Computed values

1. HfTaSe2Te2 [P2/m, #10]: HSE06+D3(BJ) density of states within about 0.4 eV of the Fermi level 0.339 states/eV per atom
2. Mg2RuIn [P63/mmc, #194], Sn-on-In substitution (SnIn), 1 of 8 replaced: HSE06 hybrid DFT density of states within about 0.4 eV of the Fermi level 0.421 states/eV per atom
3. Nb5Pd2 [I4/mmm, #139], neutral Pd antisite on the Nb site (PdNb) (next to 9 Nb and 5 Pd), calculated in a cell of 35 atoms: HSE06 hybrid DFT density of states within about 0.4 eV of the Fermi level 0.735 states/eV per atom
4. UFeSi [Pnma, #62], Co-on-Fe substitution (CoFe), 1 of 8 replaced: DFT (PBEsol) density of states within about 0.4 eV of the Fermi level 1.539 states/eV per atom, spin polarisation near the Fermi level 7.60 %, net spin moment of the cell 3.758 μB, largest spin moment on one atom 0.530 μB
5. MgTaIr2 [P4/mmm, #123], neutral Ta antisite on the Ir site (TaIr), calculated in a cell of 32 atoms: HSE06 hybrid DFT density of states within about 0.4 eV of the Fermi level 0.417 states/eV per atom
6. Au12CuIn3 [Amm2], neutral N interstitial, 32-atom cell: r2SCAN meta-GGA density of states within about 0.4 eV of the Fermi level 0.292 states/eV per atom
7. vanadium diselenide (VSe2), I-on-Se substitution (I(Se)) in a sheet, 12.5% I substitution: DFT (PBEsol) density of states within about 0.4 eV of the Fermi level 0.517 states/eV per atom, spin polarisation near the Fermi level -32.02 %, net spin moment of the cell 2.945 μB, largest spin moment on one atom 0.681 μB
8. W7Mo [P-4m2], Mn substituting for W (site 3 of 3), 14.3% Mn: DFT (PBEsol) density of states within about 0.4 eV of the Fermi level 0.653 states/eV per atom, spin polarisation near the Fermi level 11.95 %, net spin moment of the cell 0.943 μB, largest spin moment on one atom 1.082 μB
9. La3Pt4Ge4 [Immm, #71], neutral La self-interstitial (La(i)), calculated in a cell of 33 atoms: HSE06 hybrid DFT density of states within about 0.4 eV of the Fermi level 0.434 states/eV per atom
10. CaTi2In3Ga [Fmm2]: r2SCAN meta-GGA density of states within about 0.4 eV of the Fermi level 0.760 states/eV per atom, shear modulus (Hill average) 45.63 GPa, Young's modulus (Hill average) 114.5 GPa, energy of mixing from CaTi2Ga4 and CaTi2In4 in the I4/mmm structure 18.29 meV/atom, Poisson's ratio (Hill average) 0.255, longitudinal speed of sound in a polycrystal 4.726 km/s
11. TaNb9C5 [P3m1, #156], B-on-C substitution (BC) (site 2 of 5), 20% B substitution: DFT (PBEsol) density of states within about 0.4 eV of the Fermi level 0.543 states/eV per atom
12. Cr3Si-type Nb3Si, Sb-on-Nb substitution (SbNb), 1 of 24 replaced: r2SCAN meta-GGA density of states within about 0.4 eV of the Fermi level 0.776 states/eV per atom
13. D03 Fe3Ga, Zn-on-Ga substitution (ZnGa), 1 of 8 replaced: r2SCAN meta-GGA density of states within about 0.4 eV of the Fermi level 0.732 states/eV per atom, spin polarisation near the Fermi level -55.00 %, net spin moment of the cell 61.81 μB, largest spin moment on one atom 2.783 μB
14. La2Pt3Sn [P63/mmc], Sb substituting for Sn, 1 in 6: MS0 density of states within about 0.4 eV of the Fermi level 0.684 states/eV per atom
15. Y4Zn3In [R-3m, #166]: DFT (PBEsol) density of states within about 0.4 eV of the Fermi level 0.820 states/eV per atom
16. A15 V3Pt, W-on-Pt substitution (W(Pt)), 1 of 8 replaced: HSE06 hybrid DFT density of states within about 0.4 eV of the Fermi level 0.648 states/eV per atom